formula  system  method  remark  result
pyridine adsorbed on a free monolayer of MoS2  coverage 0.72 per nm², intact  RPBE-D3//r2SCAN+rVV10  not checked against measurements  ΔE_ads (negative means binding) -0.50 eV
the gas-phase reaction Ti(CH3CH(CH3)O)4 → Ti(CH3CH(CH3)O)3(CH3) + CH3CHO  -  r2SCAN+rVV10//PBE0-D3(BJ)  the same calculation in ωB97M-V missed its lab check on main-group barriers  Eyring activation enthalpy at 298 K (single step) 216.2 kJ mol⁻¹